Computed values

According to HSE06, tetragonal Cd$_{2}$GeSiP$_{4}$ (001) (space group I$\bar{4}$) (outermost layer a half layer of CdGe, subsurface 2 P, from the bulk band edges) has an ionization potential of 4.94 eV.
According to r²SCAN+rVV10, the (100) surface of Pb3SnTe4 (space group Pm-3m) (ending in PbSnTe2 over Pb2Te2, from the bulk band edges) has an ionization potential of 4.02 eV.
According to HSE06, the (011) surface of AgMnPO4 (space group P-1) (ending in 4 O over Mn, from the bulk band edges) has an ionization potential of 7.06 eV.
At the HSE06 level, antifluorite Li$_{2}$O (110) (outermost layer Li$_{2}$O, subsurface Li$_{2}$O, from the bulk band edges) shows an ionization potential of 5.85 eV.
At the r²SCAN+rVV10 level, the (10-1) surface of Sr2SnGeTe4 (space group P2/m) (ending in Te over SrSn, from the bulk band edges) shows an ionization potential of 4.08 eV.
According to r²SCAN, wurtzite-derived Mg$_{2}$SbN$_{3}$ (110) (outermost layer MgSbN$_{2}$, subsurface MgN, from the bulk band edges) has an ionization potential of 5.70 eV.
According to r²SCAN+rVV10, tetragonal In$_{2}$GeTe (110) (space group I$\bar{4}$2d) (outermost layer In, subsurface GeTe, from the bulk band edges) has an ionization potential of 4.81 eV.
According to r²SCAN+rVV10, the (010) surface of AgInTeS (space group Cc) (ending in Ag over InTeS, from the bulk band edges) has an ionization potential of 5.48 eV.
At the r²SCAN level, the (100) surface of Bi2TiO5 (space group Pnma) (ending in O over O and Bi, from the bulk band edges) shows an ionization potential of 6.20 eV.
According to HSE06, the (001) surface of Ba2BiO4 (space group P1) (ending in O over O, 2 Ba and O, from the bulk band edges) has an ionization potential of 2.76 eV.
At the r²SCAN level, monoclinic Sr$_{3}$WO$_{6}$ (001) (space group P2$_{1}$/c) (outermost layer O, subsurface 2 Sr, from the bulk band edges) shows an ionization potential of 4.73 eV.
As measured, SnO2 (P42/mnm) has an ionisation energy of 8.6 eV. At the HSE06 level, tetragonal rutile SnO$_{2}$ (100) (outermost layer O, subsurface Sn, from the bulk band edges) shows an ionization potential of 9.31 eV.
According to r²SCAN, the (010) surface of Rb2C2O4 (space group Pbam) (ending in RbO over C, from the bulk band edges) has an ionization potential of 5.18 eV.
In the lab, Zn2SnO4 (Fd-3m) shows an ionisation energy of 7.94 eV. According to HSE06, the (101) surface of inverse spinel Zn2SnO4 (space group Imma) (ending in half a plane of Zn over Zn and 4 O, from the bulk band edges) has an ionization potential of 5.96 eV.
At the r²SCAN level, tetragonal Hg$_{2}$GeSiP$_{4}$ (110) (space group I$\bar{4}$) (outermost layer P, subsurface HgSi, from the bulk band edges) shows an ionization potential of 5.28 eV.
According to HSE06, the (001) surface of CoB4O7 (space group Cmcm) (ending in half a plane of O over half a plane of B, half a plane of O and CoB2O3, from the bulk band edges) has an ionization potential of 7.50 eV.
According to HSE06, monoclinic Cu$_{2}$CdSiTeS$_{3}$ (111) (space group Cm) (outermost layer S, subsurface Si, from the bulk band edges) has an ionization potential of 5.60 eV.
At the HSE06 level, the (111) surface of half-Heusler TiIrSb (space group F-43m) (ending in Ti over Ir, from the bulk band edges) shows an ionization potential of 4.38 eV.
At the HSE06 level, the (110) surface of SrRuO3 (space group Cm) (ending in Sr over O and 2 O, from the bulk band edges) shows an ionization potential of 4.81 eV.
At the r²SCAN+rVV10 level, the (0001) surface of CoGeTe3 (space group R-3) (ending in 3 Te over Ge, from the bulk band edges) shows an ionization potential of 4.91 eV.
According to r²SCAN, rhombohedral Zr$_{2}$Ru$_{3}$Sb$_{2}$ (10$\bar{1}$1) (space group R3m) (outermost layer Zr, subsurface Ru, Sb, Ru, Zr and Ru, from the bulk band edges) has an ionization potential of 3.05 eV.
At the HSE06 level, monoclinic ScSbSe$_{3}$ (001) (space group P2$_{1}$/m) (outermost layer Se, subsurface Se and Sb, from the bulk band edges) shows an ionization potential of 5.50 eV.
At the HSE06 level, monoclinic Fe$_{2}$Se$_{3}$S (001) (space group Pm) (outermost layer Se, subsurface Fe and Se, from the bulk band edges) shows an ionization potential of 5.26 eV.
At the HSE06 level, tetragonal Cd$_{2}$TeSe (001) (space group P$\bar{4}$m2) (outermost layer a half layer of Cd, subsurface Se, from the bulk band edges) shows an ionization potential of 5.73 eV.
At the r²SCAN level, the (100) surface of InRhO3 (space group Pnma) (ending in 2 O over InO, from the bulk band edges) shows an ionization potential of 5.01 eV.
According to r²SCAN+U, a (010) slab of orthorhombic SrCo(AsO$_{4}$)(OH) (space group P2$_{1}$2$_{1}$2$_{1}$) (outermost layer O, subsurface H and 2 O, from the bulk band edges) has an ionization potential of 6.22 eV.
According to r²SCAN, orthorhombic Gd$_{2}$TiO$_{5}$ (101) (outermost layer O, subsurface Ti, from the bulk band edges) has an ionization potential of 6.38 eV.
According to r²SCAN, rhombohedral Zn$_{5}$Se$_{4}$S (01$\bar{1}$20) (space group R3m) (outermost layer Zn$_{5}$Se$_{4}$S, subsurface Zn$_{5}$Se$_{4}$S, from the bulk band edges) has an ionization potential of 5.93 eV.
According to r²SCAN, the (110) surface of GeSi7 (space group P-43m) (ending in 4 Si over GeSi3, from the bulk band edges) has an ionization potential of 5.24 eV.
At the HSE06 level, the (112) surface of Ag2ZnGeTe4 (space group I-4) (ending in half a plane of Te over Ag2ZnGe, from the bulk band edges) shows an ionization potential of 6.11 eV.
At the HSE06 level, monoclinic NiS$_{6}$F$_{2}$ (010) (space group C2/m) (outermost layer F, subsurface 2 S, from the bulk band edges) shows an ionization potential of 6.77 eV.
According to r²SCAN+U, the (10-10) surface plane of FePtSbO6 (space group P-31c) (terminated by a half layer of Fe2O4 over PtSbO4, from the bulk band edges) has an ionization potential of 6.50 eV.